Calculated properties

compound  symmetry  system  theory  calculated band gap [eV]
tetragonal ThSiSe  I4/mmm, no. 139  +4.5% shear strain between [110] and [001]  HSE12s  0.0